With r2SCAN, we obtain for NaIF2 in P63/mmc a hole mass (harmonic mean over directions) of 0.837 m_e.
Calculations on ordered BeTe0.5S0.5 in P2/m, monoclinic with PBEsol+D3(BJ) yield a hole mass (harmonic mean over directions) of 0.356 m_e, a shear modulus (Hill average) of 24.68 GPa, a Young's modulus (Hill average) of 61.90 GPa, a highest zone-centre vibration of the computed cell of 622.2 cm⁻¹, an energy of mixing from BeTe and BeS in the R-3m structure of 33.42 meV/atom and a Poisson's ratio (Hill average) of 0.254.